DFT results

| formula | symmetry | system | method | energy of substitution [eV] |
|---|---|---|---|---|
| TaPd | P4/nmm | As substituting for Pd, 1 in 16 | SG4 | 0.49 |